According to r2SCAN meta-GGA, trigonal hafnium tantalum nitride HfTaN (P3m1) has an average volume per atom of 14.3 Å^3/atom.